Computed values

According to the study of a defect (r²SCAN, against HSE06's band edges), a sodium interstitial defect in Ag2HgSiTe4 [I-42m, no. 121] has a defect's formation energy in mid-gap, under the growth that favours it of 0.71 eV and an interstitial's formation energy in mid-gap, from its element of -1.20 eV.